Calculated properties

VIr8(110) slab (I4/mmm, no. 139), 11.4-Å-thick slab
functional: HSEsol
remark: doubtful: it includes the strain energy of another functional's geometry
surface energy: 3.5 J/m²

SrBiAsO5 (P-1), neutral As vacancy, 32-atom cell
functional: r²SCAN+D3(BJ)
net spin moment of the cell: 1 μB
largest spin moment on one atom: 0.320 μB

Ti2RhC(11-20) slab (R-3m, no. 166), 4.4-Å-thick slab
functional: GGA-PBEsol
density of states within about 0.2 eV of the Fermi level: 1.023 states/eV per atom

TaNbW2 (F-43m, no. 216)
functional: GGA-PBEsol
energy of formation: -0.1 eV per atom